Simulation summary

Task: estimate the GW (G0W0@r²SCAN) result for a neutral Te vacancy (site 2 of 6) in Cd3HgZn2Te6 in P1 (36-atom cell).
Answer: calculated widest gap near the Fermi level 1.705 eV and calculated gap between filled and empty levels 1.705 eV

Task: estimate the HISS result for rhombohedral HgGeF6 in R-3.
Answer: calculated widest gap near the Fermi level 5.957 eV and calculated gap between filled and empty levels 5.957 eV